Computed values

SnGeSi4N8 (I-4, no. 82), neutral antisite Si on the N sublattice (Si(N)) (next to 2 Si), 28-site supercell, all Δμ = 0 relative to the elemental phases by HSE06 -> formation energy 7.01 eV
Ge8SSe2Te5 (P1), neutral Se vacancy (site 2 of 2), 48-atom cell, from the pure elements by r2SCAN (remark: doubtful: it includes the strain energy of another functional's geometry) -> formation energy 2.30 eV
Zn8SSe7 (R3m, no. 160), neutral antisite S on the Se sublattice (S(Se)) (site 7 of 7), 48-site supercell, all Δμ = 0 relative to the elemental phases by SevenNet-0+D3(BJ) (machine-learned potential) -> formation energy -0.33 eV
CaSc4Se5 (C2/m), neutral Ca-on-Sc antisite (site 1 of 2), 30-atom cell, from the pure elements by PBEsol -> formation energy -0.51 eV
CuAlSnSe4 (Imma, no. 74), neutral Cu self-interstitial (Cu(i)), 28-site supercell, all Δμ = 0 relative to the elemental phases by MACE-MPA-0 (machine-learned potential) -> formation energy 0.42 eV
Sc3SiSe2 (C2/c, no. 15), neutral Sc vacancy (V(Sc)) (site 1 of 2), 36-site supercell, all Δμ = 0 relative to the elemental phases by r²SCAN+D3(BJ)-ATM (remark: doubtful: it includes the strain energy of another functional's geometry) -> formation energy 3.12 eV
KAg2FeV2O8 (P-3, no. 147), neutral antisite vanadium on the Ag sublattice, 42-site supercell, all Δμ = 0 relative to the elemental phases by BEEF-vdW (remark: not the ground state; doubtful: it includes the strain energy of another functional's geometry) -> formation energy -2.89 eV
LiScC2O6 (R-3), neutral O vacancy, 30-atom cell, from the pure elements by r²SCAN+D3(BJ) (remark: doubtful: it includes the strain energy of another functional's geometry) -> formation energy 4.93 eV
SrCoSeO6 (P312, no. 149), neutral O vacancy (V(O)), 27-site supercell, all Δμ = 0 relative to the elemental phases by PBEsol -> formation energy 1.89 eV
Bi (P63/mmc, no. 194), neutral vacancy (V(Bi)), 32-site supercell, all Δμ = 0 relative to the elemental phases by MACE-MPA-0 (machine-learned potential) -> formation energy 0.72 eV [experiment: Bi (rhombohedral, R-3m): vacancy formation energy = 0.35 eV]
In2Ga2P3As (P1, no. 1), neutral antisite In on the Ga sublattice (In(Ga)) (site 4 of 4), 32-site supercell, all Δμ = 0 relative to the elemental phases by PET-OMat-S (machine-learned potential) -> formation energy 0.33 eV
Co5Ni3Cu2 (Pm, no. 6), neutral Ni vacancy (V(Ni)) (next to 4 Co, 2 Cu and 6 Ni), 40-site supercell, all Δμ = 0 relative to the elemental phases by SevenNet-l3i5 (machine-learned potential) -> formation energy 1.48 eV
Fe5Co6Si (Immm, no. 71), neutral Fe vacancy (V(Fe)) (site 2 of 3), 24-site supercell, all Δμ = 0 relative to the elemental phases by r2SCAN -> formation energy 2.46 eV
Y2Rh3GaGe4 (P-4m2, no. 115), neutral Rh vacancy (V(Rh)) (4-fold site), 30-site supercell, all Δμ = 0 relative to the elemental phases by MACE-MPA-0 (machine-learned potential) -> formation energy 1.27 eV
Li4RuH6 (R-3c), neutral Li vacancy (6-fold site), 44-atom cell, from the pure elements by HSE06 (remark: doubtful: it includes the strain energy of another functional's geometry) -> formation energy 3.10 eV
Na2AgP (Cmcm, no. 63), neutral H in an interstitial position (H(i)), 32-site supercell, all Δμ = 0 relative to the elemental phases by HSE06 (remark: doubtful: it includes the strain energy of another functional's geometry) -> formation energy 0.94 eV
Ba6NO3F2 (C2/m), neutral Ba vacancy (site 2 of 2), 36-atom cell, from the pure elements by r²SCAN+D4 -> formation energy 0.83 eV
Sc2InN3 (C2/c, no. 15), neutral Sc vacancy (V(Sc)) (site 2 of 2), 36-site supercell, all Δμ = 0 relative to the elemental phases by LDA (remark: doubtful: it includes the strain energy of another functional's geometry) -> formation energy 9.65 eV
La2IrPd3Ga4 (P-4m2, no. 115), neutral antisite Pd on the La sublattice (Pd(La)), 30-site supercell, all Δμ = 0 relative to the elemental phases by PBEsol -> formation energy 2.94 eV
Sr3Zn11 (C2/m), neutral Zn vacancy (site 3 of 4), 28-atom cell, Sr-rich by PBEsol -> formation energy 0.49 eV
Ti3Pt2NiSi3 (Imm2, no. 44), neutral antisite Ti on the Pt sublattice (Ti(Pt)), 36-site supercell, all Δμ = 0 relative to the elemental phases by MACE-MPA-0 (machine-learned potential) -> formation energy 3.91 eV
In3Ga4As2Sb5 (P1, no. 1), neutral Sb vacancy (V(Sb)) (site 3 of 5), 28-site supercell, all Δμ = 0 relative to the elemental phases by HSE06 (remark: doubtful: it includes the strain energy of another functional's geometry) -> formation energy 3.26 eV
Ta3WS6Te2 (P1, no. 1), neutral S vacancy (V(S)) (site 4 of 6), 24-site supercell, all Δμ = 0 relative to the elemental phases by HSE06+D3(BJ) (remark: doubtful: it includes the strain energy of another functional's geometry) -> formation energy 3.89 eV
FeCoGaSi (F-43m, no. 216), neutral Ga vacancy (V(Ga)), 32-site supercell, all Δμ = 0 relative to the elemental phases by r²SCAN+rVV10 -> formation energy 0.52 eV